Calculated properties

Crystal & Space group & Theory & Result \\
\hline
KIBr & C2/m & r2SCAN+rVV10 & effective electron mass at 19° to the a direction 0.42 m_e; effective electron mass in the b direction 4.0 m_e; effective mass of electrons at an angle of 19° to the normal of the ab plane 31 m_e \\
bismuth(III) sulfate & C2/c & r2SCAN meta-GGA & electron mass 10° off the c-axis 1.2 m_e; effective electron mass in the b direction 1.4 m_e; electron mass in a direction 10° away from the perpendicular to the b–c plane 8.4 m_e \\
K₃Rh(C₂O₄)₂Cl₂·4H₂O & C2/m & r2SCAN meta-GGA & electron m* (∥ c) 2.9 m_e \\
(N₂H₆)(BF₄)₂ & P1̄ & r2SCAN+rVV10 & electron effective mass at 17° from the b axis 1.4 m_e; effective electron mass at 9° to the a direction 1.6 m_e; effective mass of electrons at an angle of 18° to the normal of the ab plane 2.2 m_e \\
uranyl iodate & P2₁/c & r2SCAN meta-GGA & electron effective mass along a 6.8 m_e; effective electron mass in the b direction 50 m_e \\
double perovskite Sr₂YbSbO₆ & - & r2SCAN meta-GGA & effective electron mass in the b direction 15 m_e \\
Lu₂PuO₆ & Immm & r2SCAN meta-GGA & electron m* (∥ c) 6.6 m_e; electron effective mass along a 12 m_e; effective electron mass in the b direction 27 m_e \\
Pb3(AsO4)Br3 & R3m & r2SCAN+rVV10 & in-plane (ab) electron effective mass 1.2 m_e; electron m* (∥ c) 1.8 m_e \\
rubidium chlorate & R3m & r2SCAN meta-GGA & in-plane (ab) electron effective mass 1.4 m_e; electron m* (∥ c) 1.2 m_e \\
Ba3BiPu2O9 & P-3m1 & r2SCAN meta-GGA & in-plane (ab) electron effective mass 18 m_e \\
In₁₁Sb₃O₂₄ & P1 & r2SCAN meta-GGA & conduction-band effective mass at 12° from [011] 0.22 m_e; effective mass of electrons in the plane perpendicular to that direction 0.21 m_e \\
CeH2I3 & P-1 & r2SCAN+rVV10 & electron effective mass at 2° from the b axis 41 m_e \\
ZnSnF₄ & P1̄ & r2SCAN meta-GGA & electron mass 15° off the c-axis 0.47 m_e; conduction-band effective mass at 28° from [11̄0] 0.84 m_e; m_e* at 22° from the (010) plane normal 0.95 m_e \\
Li₃FeIn₂O₆ & C2/m & r2SCAN+U & effective electron mass in the b direction 3.0 m_e; electron effective mass along a 5.3 m_e \\
C₅H₅F₃N₂O₃ & P2₁/c & r2SCAN+rVV10 & effective electron mass at 2° to the a direction 2.3 m_e; effective electron mass in the b direction 11 m_e; effective mass of electrons at an angle of 2° to the normal of the ab plane 12 m_e \\
Na2Mg(PO4)F & Pbcn & r2SCAN meta-GGA & electron effective mass along a 0.49 m_e; effective electron mass in the b direction 0.52 m_e; electron m* (∥ c) 0.55 m_e \\